Compound & Space group & Case & Method & Computed band gap [eV] \\
\hline
Mg$_{2}$BN$_{2}$Br & - & (010) surface slab, ca. 10 Å thick & HSE06 & 3.5 \\
Ga$_{3}$AlInBP$_{6}$ & Cm, #8 & - & HSEsol & 1.4 \\
ZnTeMoO$_{6}$ & P2$_{1}$2$_{1}$2, orthorhombic & nanosheet, 1L & sX-LDA & 4.1 \\
SrCaGe(100) surface & P4/nmm, tetragonal & d$_{slab}$ = 22.0 Å & TASK & 1.2 \\
Fe4Co & P-3m1 & (10-10) surface, 6.3 Å film & HSE06 & 0.0 \\
Ag2SnS2Te & Cmc21 & - & HISS & 1.6 \\
LaCo4Si & Cmmm & - & PBEsol & 0.0 \\
CdInSbS & R3m & (11-20) surface, 11.0 Å film & HSEsol & 1.4 \\
Sc$_{2}$Cr$_{2}$CSi$_{2}$ & C2/m, monoclinic & - & HSE12s & 0.0 \\
BaPb$_{3}$ & - & (0001) surface slab, thickness ≈ 14 Å, Sn substituted for the outermost Pb & HSE06 & 0.0 \\
CoCuAl & P2$_{1}$/m, monoclinic & - & HSE03 & 0.0 \\
La$_{3}$Au$_{4}$Sn$_{2}$ & C2/m, monoclinic & - & HSE03 & 0.0 \\
CaLa$_{4}$Zn$_{5}$(110) surface & P4/mmm, tetragonal & d$_{slab}$ = 7.8 Å & HSE06 & 0.0 \\
WIr$_{8}$(001) surface & I4/mmm, tetragonal & d$_{slab}$ = 5.8 Å & HSE06 & 0.0 \\
Au$_{4}$Si & C222$_{1}$, orthorhombic & - & mBEEF & 0.0 \\
NbV$_{2}$C(010) surface & Cmcm, orthorhombic & d$_{slab}$ = 4.4 Å & HSE06 & 0.0 \\
AuO(110) surface & P2$_{1}$/c, monoclinic & d$_{slab}$ = 7.8 Å & HISS & 1.0 \\
Pt$_{2}$Au(110) surface & I4/mmm, tetragonal & d$_{slab}$ = 7.9 Å & PBEsol & 0.0 \\
Mg$_{6}$In$_{8}$Ga & R-3, rhombohedral & - & HSE06 & 0.0 \\
HfCo$_{2}$Ga$_{5}$(100) surface & I4/mmm, tetragonal & d$_{slab}$ = 7.8 Å & PBEsol & 0.0 \\
V5Al & Cmmm & - & rev-vdW-DF2 & 0.0 \\
SrNi$_{4}$P$_{2}$ & - & (001) surface slab, film thickness ~9 Å, plane indexed on the ordered lattice & HSE06 & 0.0 \\
AuCu$_{5}$ & Cmmm, orthorhombic & - & HSE06 & 0.0 \\
Zr$_{8}$Ni & I4/mmm, tetragonal & - & TASK & 0.0 \\